DFT results

Formula & Functional & Remark & Phonon heat capacity C$_v$(100 K) in the harmonic approximation [J/(g K)] & Phonon heat capacity C$_v$(150 K) in the harmonic approximation [J/(g K)] & Phonon heat capacity C$_v$(200 K) in the harmonic approximation [J/(g K)] & Phonon heat capacity C$_v$(250 K) in the harmonic approximation [J/(g K)] & Phonon heat capacity C$_v$(300 K) in the harmonic approximation [J/(g K)] & Phonon heat capacity C$_v$(400 K) in the harmonic approximation [J/(g K)] \\
\hline
melt-quenched amorphous Y$_2$O$_3$-doped HfO$_2$ (8.1 mol% Y$_2$O$_3$) & r²SCAN+rVV10 & a learned potential made the glass & 0.121 & 0.180 & 0.226 & 0.260 & 0.284 & 0.316 \\
amorphous Si77Y23 oxide & r²SCAN+rVV10 & a learned potential made the glass & 0.239 & 0.367 & 0.471 & 0.557 & 0.627 & 0.733 \\